{"compound": "Sr2AlGeAs", "space_group": "P21/m", "method": "PBEsol", "remark": "doubtful: the gap is so narrow that the bands may be crossed or inverted", "calculated band gap [eV]": 0.06}
{"compound": "TiRh2", "system": "(010) surface slab, about 12 Å thick, with Mn for the outermost Ti", "method": "HSE06", "electronic DOS in a window of about ±0.2 eV centered on the Fermi energy [states/eV per atom]": 0.655, "near-EF spin polarization [%]": -1.39, "highest spin magnetic moment among all atomic sites [μ_B]": 4.425}